Simulation summary

Crystal	Space group	Method	Remark	Stiffness matrix element C44 [GPa]	Poisson's ratio (Voigt–Reuss–Hill average)	Speed of sound (longitudinal, polycrystalline) [km s⁻¹]	Transverse elastic wave velocity in the polycrystal [km s⁻¹]	Debye characteristic temperature from elastic data [K]
FeMn2Ni	P4/mmm	SevenNet-l3i5 (machine-learned potential)	not the ground state; doubtful: it relaxed to a cell whose proportions differ from the given one's by over 8%	162.3	0.435	7.608	2.572	393.9
SrSbNO2	I4/mcm	MACE-MPA-0 (machine-learned potential)	-	92.14	0.242	6.329	3.692	509.9
RbLaSn2O6	P4/mmm	SevenNet-l3i5 (machine-learned potential)	-	76.46	0.257	6.231	3.563	488.7
InB4Sb5	R3m	MACE-MPA-0 (machine-learned potential)	-	19.00	0.352	4.475	2.138	258.7